First-principles data

Task: estimate the LAK on r2SCAN geometries result for a Zn atom (bonded to 5 O; 3.89 Å from the defect) at an O vacancy holding one H (charge -1; as H on metal; the missing O was bonded to 1 In, 1 Ga and 1 Zn; nearest metals Zn at 2.0 Å, In at 2.1 Å, Ga at 2.2 Å, Ga at 2.6 Å and Ga at 2.9 Å) in amorphous InGaZnO4 (remark: such values missed their lab check; a learned potential made the glass; it may ionize in a larger cell; metals trap two of the electrons, and in HSE06 such forms are almost never as stable as charge +1).
Answer: quadrupole coupling C_Q of ⁶⁷Zn -27.8 MHz